CeCu₂Sn₂ (space group P4/nmm), Sn-119 Moessbauer spectrometry by DFT-r2SCAN → mean isomer shift δ with respect to CaSnO₃ or SnO₂ 1.80 mm/s